First-principles data

At the r²SCAN level, the (1 0 0) facet of spinel CuIr2S4 (terminated by 2 S over 2 Ir) shows a work function of 5.44 eV.
At the r²SCAN level, the (0001) facet of hexagonal Hf2Fe12P7 in P-6 (terminated by HfFe6P3 over HfFe6P4) shows a work function of 4.47 eV.
According to r²SCAN, the (1 1 1) facet of D03 Fe3Co (terminated by Fe over Fe and Co) has a work function of 3.67 eV.
According to r²SCAN, the (0 0 1) facet of tetragonal CaSi2 in I41/amd (terminated by half a layer of Ca over Si) has a work function of 2.99 eV.
According to r²SCAN, the (0001) facet of trigonal SrLaZn2Si2 in P-3m1 (terminated by half a layer of Sr over ZnSi) has a work function of 2.33 eV.
According to r²SCAN, the (1 1 0) facet of C15 ScNi2 (terminated by half a layer of Ni over ScNi) has a work function of 3.99 eV.
At the r²SCAN level, the (0001) facet of hexagonal DyCuPb in P63mc (terminated by Cu over Pb) shows a work function of 4.78 eV.
At the r²SCAN level, the (1 0 0) facet of tetragonal Zr4Cr4Si7 in I4/mmm (terminated by Zr2Si6 over Si) shows a work function of 4.23 eV.
According to r²SCAN, the (1 0 0) facet of cubic Sr6Mg2N in Fm-3m (terminated by Sr4N over Sr) has a work function of 2.65 eV.
According to r²SCAN, the (10-12) facet of hexagonal PrAgPb in P63mc (terminated by Ag over Pb and 2 Pr) has a work function of 3.52 eV.
According to r²SCAN, the (1 0 1) facet of tetragonal Ti4NiIr3 in I4/mmm (terminated by half a layer of Ni over Ti) has a work function of 3.85 eV.
According to r²SCAN, the (0001) facet of hexagonal TiTaGaC in P63mc (terminated by Ti over C) has a work function of 4.52 eV.
According to r²SCAN, the (001) surface of Sc3RuGa2 in P4/mmm (ending in Sc over Ru) has a work function of 3.04 eV.
According to r²SCAN, the (0001) facet of hexagonal YPdAl in P-62m (terminated by Y3Pd over Pd2Al3) has a work function of 3.43 eV.
According to r²SCAN, the (2 0 1) facet of tetragonal Y3ZrZn4 in P4/mmm (terminated by Zn over Zn, Zn and Zn) has a work function of 4.02 eV.
According to r²SCAN, the (001) surface of Nb5Pd4P4 in I4/m (ending in Nb5Pd4P4 over Nb5Pd4P4) has a work function of 4.20 eV.